First-principles data

Tl2HgGeTe4 in I-42m by r²SCAN with spin-orbit coupling => E_inv (r2SCAN, negative for inverted bands) 0.81 eV
CdSb2Se in P63/mmc, No. 194 by r²SCAN with spin-orbit coupling => E_inv (r2SCAN, negative for inverted bands) -0.75 eV
KNa2Bi in Pnma by r²SCAN with spin-orbit coupling => E_inv (r2SCAN, negative for inverted bands) -0.01 eV
WOI4 in I4/m, No. 87 by r²SCAN with spin-orbit coupling => E_inv (r2SCAN, negative for inverted bands) -0.33 eV
HgPb2P2 in P-3m1, No. 164 by r²SCAN with spin-orbit coupling => E_inv (r2SCAN, negative for inverted bands) 1.15 eV
SrLa2Pb2As4 in P-3m1, No. 164 by r²SCAN with spin-orbit coupling => E_inv (r2SCAN, negative for inverted bands) -0.10 eV
hexagonal potassium bismuthide in P63/mmc, No. 194 by r²SCAN with spin-orbit coupling => E_inv (r2SCAN, negative for inverted bands) 0.10 eV
Bi2PoTe2 in P-3m1, No. 164 by r²SCAN with spin-orbit coupling => E_inv (r2SCAN, negative for inverted bands) -0.26 eV
BiSnTe in P-3m1 by r²SCAN with spin-orbit coupling => E_inv (r2SCAN, negative for inverted bands) -1.02 eV
tetradymite-type Bi2TeSe2 by r²SCAN with spin-orbit coupling => E_inv (r2SCAN, negative for inverted bands) -0.11 eV
SrPb2Bi2 in P-3m1, No. 164 by r²SCAN with spin-orbit coupling => E_inv (r2SCAN, negative for inverted bands) -0.82 eV
Li2PdAt6 in P-31m, No. 162 by r²SCAN with spin-orbit coupling => E_inv (r2SCAN, negative for inverted bands) -0.45 eV
TlBiHg2Te4 in P-3m1, No. 164 by r²SCAN with spin-orbit coupling => E_inv (r2SCAN, negative for inverted bands) 0.50 eV
La2GeI2 in R-3m, No. 166 by r²SCAN with spin-orbit coupling => E_inv (r2SCAN, negative for inverted bands) 0.57 eV
Na4AgAuBi2 in P-6m2, No. 187 by r²SCAN with spin-orbit coupling => E_inv (r2SCAN, negative for inverted bands) -3.76 eV
1T-titanium diselenide in P-3m1, No. 164 by r²SCAN with spin-orbit coupling => E_inv (r2SCAN, negative for inverted bands) 0.01 eV
tin(II) telluride (SnTe) in R-3m, No. 166 by r²SCAN with spin-orbit coupling => E_inv (r2SCAN, negative for inverted bands) 0.16 eV
hexagonal sodium bismuthide in P63/mmc, No. 194 by r²SCAN with spin-orbit coupling => E_inv (r2SCAN, negative for inverted bands) -0.18 eV
KSrBi in P63/mmc, No. 194 by r²SCAN with spin-orbit coupling => E_inv (r2SCAN, negative for inverted bands) 0.19 eV
PoSe2 in P-3m1, No. 164 by r²SCAN with spin-orbit coupling => E_inv (r2SCAN, negative for inverted bands) -0.02 eV
CaSn2As2 in R-3m, No. 166 by r²SCAN with spin-orbit coupling => E_inv (r2SCAN, negative for inverted bands) -0.14 eV
antimony(III) telluride (Sb2Te3) in P-3m1, No. 164 by r²SCAN with spin-orbit coupling => E_inv (r2SCAN, negative for inverted bands) 0.08 eV
tungsten hexaiodide (WI6) in R-3, No. 148 by r²SCAN with spin-orbit coupling => E_inv (r2SCAN, negative for inverted bands) -0.38 eV
Pd3Tl2Se2 in R-3m, No. 166 by r²SCAN with spin-orbit coupling => E_inv (r2SCAN, negative for inverted bands) -0.37 eV